DFT results

a-HfO2 with 6.7 F/nm², reaction F* + MoOCl4 → Cl* + MoOFCl3, supercell area of 1.19 nm²
functional: optB88-vdW//r2SCAN+rVV10
remark: r2SCAN+rVV10 missed its lab check on barriers; one patch of a glass that a learned potential made; the slab has a lower form
activation barrier (from the adsorbed state): 1.12 eV
transition-state energy (relative to the separated reactants): -0.43 eV